Computed values

DFT-PBE predicts that Fe2GeSi (P21) has an E_form of -0.26 eV/atom. PET-MAD-S 1.6 (machine-learned potential) gives Pb2PF (R-3m) a Voigt–Reuss–Hill shear modulus of 19.49 GPa, a VRH-averaged elastic modulus E of 51.56 GPa, an elastic stiffness constant C11 of 93.00 GPa, an elastic stiffness constant C12 of 41.04 GPa, an elastic stiffness constant C13 of 38.04 GPa and an elastic stiffness constant C33 of 47.11 GPa.